Computed values

compound & space group & case & functional & remark & bulk modulus [GPa] & measured \\
\hline
MgTi3Cu4 & R-3m, rhombohedral & - & r2SCAN & - & 122 & - \\
AlB4P3As2 & R3m, rhombohedral & - & PET-MAD-S 1.6 (machine-learned potential) & - & 122 & - \\
Ta5VPt2 & P-4m2, tetragonal & - & MACE-MPA-0 (machine-learned potential) & - & 280 & - \\
Ba3Sr3Pb2SiGe3 & C2, monoclinic & - & r2SCAN & - & 34 & - \\
Pt3Cu4 & R3m, rhombohedral & - & PET-OMat-S (machine-learned potential) & - & 182 & - \\
RuPd4CoSi3 & Amm2 & - & MACE-MPA-0 (machine-learned potential) & - & 194 & - \\
Sc3Au2Zn & P4/mmm & - & SevenNet-l3i5 (machine-learned potential) & - & 93 & - \\
GdC2 (gadolinium dicarbide) & C2/c, monoclinic & - & r2SCAN & - & 98 & - \\
Ir7Hg & Fm-3m, cubic & - & PET-OMAD-S (machine-learned potential) & - & 305 & - \\
Al8P5As3 & Amm2, orthorhombic & with the lattice vectors of Al8P5Sb3 & PBEsol & - & 54 & - \\
Cs2PtTeO6 & P-3m1, trigonal & - & r2SCAN & - & 37 & - \\
Al3S4 & C2/m, monoclinic & - & MACE-MPA-0 (machine-learned potential) & - & 63 & - \\
CaFeCoC2 & I-4m2 & - & PBEsol & - & 142 & - \\
La2Zr2S7 & Fd-3m, cubic & - & SevenNet-l3i5 (machine-learned potential) & - & 75 & - \\
AlB2 (aluminum diboride) & P6/mmm, hexagonal & - & MACE-MPA-0 (machine-learned potential) & - & 246 & bulk modulus 170 GPa \\
Ti2Re2S7Te & Pm, monoclinic & with the lattice vectors of W2Re2S7Te & r2SCAN+D3(BJ) & - & 54 & - \\
H5NCl2 & Imm2, orthorhombic & - & LDA & - & 27 & - \\
ZrAg2Ga & Fm-3m & - & MACE-MPA-0 (machine-learned potential) & - & 117 & - \\
ZnRhSi2 & Pmmn, orthorhombic & - & PET-OMat-S (machine-learned potential) & - & 126 & - \\
W4Nb5 & P-3m1, trigonal & - & PBEsol & - & 240 & - \\
La2HfN2S2 & I4/mmm, tetragonal & - & MACE-MPA-0 (machine-learned potential) & - & 99 & - \\
L12 TiCo3 & Pm-3m & - & r2SCAN & doubtful & 200 & - \\
LaY2In3Se6 & C2/c, monoclinic & - & PET-OMat-S (machine-learned potential) & - & 35 & - \\
Sc2MnZrO6 & R3, rhombohedral & - & PET-OMat-S (machine-learned potential) & - & 157 & - \\